Calculations on Zr5P10O28F14 [C2/m] with r2SCAN+rVV10 yield an energy of formation of -3.00 eV/atom. With r2SCAN+U, we obtain for Li2FeCrO4 [I-4m2] a density of 4.42 g/cm³ and an energy above competing phases of 19 meV/atom.